Calculated properties

compound & case & functional & remark & enthalpy of reaction at 298 K [eV] \\
\hline
reaction Ni(CH2CHCH2)Cp(g) + (CH3)2NNH2(g) → Ni(s) + 8/3 CH3CHCH2(g) + 2 HCN(g) & - & CCSD(T) with measured sublimation enthalpies & - & 0.30 \\
the reaction 2 Ni(acac)2(g) + 7 AlH3(N(CH3)3)(g) → Ni2Al3(s) + 4 AlH2(acac)(g) + 7 N(CH3)3(g) + 13/2 H2(g) & acac: acetylacetonate & CCSD(T) with measured sublimation enthalpies and rev-vdW-DF2's formation energy of the solid & - & -7.65 \\
reaction NbH3Cp2(g) + 2 SiHCl3(g) + 3/2 H2(g) → NbSi2(s) + 2 CpH(g) + 6 HCl(g) & - & ωB97M-V with measured sublimation enthalpies and rev-vdW-DF2's formation energy of the solid & this method missed its lab check & 3.71 \\
conversion of one W(CH₃)₆(g) with 3 CH₃CH₂OH(g) to W(s), releasing 3 CH₃CHO(g) and 6 CH₄(g) & - & ωB97M-V with measured sublimation enthalpies & this method missed its lab check & -5.35 \\